| Formula | Functional | Remark | Index of refraction at 1550 nm |
|---|---|---|---|
| glassy As18S12Se13Te57 | r2SCAN with HSE06's shift | a learned potential made the glass | 4.323 |
| amorphous As20Sn8Te42Se30 | r2SCAN with HSE06's shift | a learned potential made the glass | 3.758 |
| amorphous Ge37As6Se57 | r2SCAN with HSE06's shift | a learned potential made the glass | 2.846 |
| amorphous As5Se75S20 | r2SCAN with HSE06's shift | a learned potential made the glass | 2.576 |
| glassy Sb0.4S0.3Ge0.2Si0.1 | r2SCAN with HSE06's shift | a learned potential made the glass | 3.908 |
| glassy Se0.5S0.3As0.2 | r2SCAN with HSE06's shift | a learned potential made the glass | 2.559 |
| amorphous Ge35S39Se26 | r2SCAN with HSE06's shift | a learned potential made the glass | 2.250 |
| glassy As46Se5Te49 | r2SCAN with HSE06's shift | a learned potential made the glass | 4.547 |
| glassy As0.5Se0.5 | r2SCAN with HSE06's shift | a learned potential made the glass | 3.058 |
| glassy Ge14Se36Te50 | r2SCAN with HSE06's shift | a learned potential made the glass | 3.634 |
| glassy Ge0.25S0.25Se0.25Te0.25 | r2SCAN with HSE06's shift | a learned potential made the glass | 2.754 |
| glassy Ge20S47Sb28Te5 | r2SCAN with HSE06's shift | a learned potential made the glass | 3.190 |